Calculated properties

Compound, Symmetry, Case, Theory, Remark, Result
Hf2PtTi3, R-3m, -, HSE06, without LO-TO splitting, highest zone-center phonon frequency 376 cm⁻¹
Co2Ta, P-1, -, r2SCAN, doubtful: the cell isn't fully relaxed, density of states within about 0.4 eV of the Fermi level 0.541 states/eV per atom; spin polarisation near the Fermi level 15.95 %; largest spin moment on one atom 1.541 μB
Ba2LaN2Nd, P4mm, -, HSE06, -, theoretical band gap 0.00 eV
alpha-silver aluminium oxide, -, -, PBEsol, -, lowest optical phonon at the zone centre (negative if imaginary) 99.67 cm⁻¹; mean lattice thermal conductivity at 300 K 43.71 W/(m K); lattice thermal conductivity across the c axis at 300 K 46.12 W/(m K); lattice thermal conductivity along the c axis at 300 K 38.89 W/(m K); mean lattice thermal conductivity at 300 K with a single isotope of each element 44.23 W/(m K)
Al3GaPAsSb2, Amm2, -, HSE06, -, mean electron effective mass 0.15 electron masses
Hf2N4NbTi, P2/m, -, MACE-MPA-0 (machine-learned potential), without LO-TO splitting, highest zone-center phonon frequency 530 cm⁻¹
Au2Br3ILi6, C2, -, PET-MAD-S 1.6+D3(BJ) (machine-learned potential), -, volume 20.8 Å³ per atom
Na2PRb, Pmmn, on the lattice of CsNa2P, r2SCAN+D3(BJ), -, theoretical smallest direct gap 0.475 eV
ZrMoC2, R3m, -, r2SCAN, -, volume 14.4 Å³ per atom
AlPt2Si2, C2/m, -, AM05, -, volume 15.9 Å³ per atom
H6IrPbRb, F-43m, -, TASK, doubtful, hole mass (harmonic mean over directions) 3.208 m_e
BiInO6Sr2, C2/m, -, r2SCAN, -, volume 14.2 Å³ per atom
MgO2 (magnesium dioxide), Pa-3, -, SevenNet-0 (machine-learned potential), -, volume 9.8 Å³ per atom
CsIF6 (cesium hexafluoroiodate(V)), R-3, -1% biaxial strain in the (10-10) plane, PBEsol, -, theoretical smallest direct gap 4.074 eV
La2NiZn, Amm2, -, HSE06, without LO-TO splitting, highest zone-center phonon frequency 180 cm⁻¹
Al6IrSi2, P-62m, -, MACE-MPA-0 (machine-learned potential), -, formation energy -0.25 eV per atom